Simulation summary

With SOGGA11, we obtain for Na6P2SbSe7 (Cm) (near configuration) (remark: doubtful: it includes the strain energy of another functional's geometry) a defect pairing energy (negative when pairing is favourable) of -1.227 eV.